compound & symmetry & method & result \\
\hline
MgCdGeCl₆ & P4₂nm & r²SCAN+rVV10 & E_form -1.49 eV/atom \\
Sc2ZrN3 & P-3m1 & r2SCAN & ratio of absorption cross-section to particle volume for a small sphere suspended in water at wavelengths of 400 to 700 nm 14 μm²/μm³; ratio of absorption cross-section to particle volume for a small sphere suspended in water at wavelengths of 700 to 1350 nm 27 μm²/μm³ \\